Q: What does r2SCANh give for Cd₂H₆Ru (space group R3̄)?
A: The magnetic moment is 0.00 μB/atom.

Task: estimate the r2SCAN result for GeIrO₂ (space group P3̄).
Answer: magnetic moment 0.00 μB/atom

Task: estimate the r2SCAN result for Hf₁₁N₁₆Nb₅ (space group Cm).
Answer: magnetic moment 0.00 μB/atom

Task: estimate the r2SCAN result for Sc5CN4 (space group I4/m).
Answer: magnetic moment 0.00 μB/atom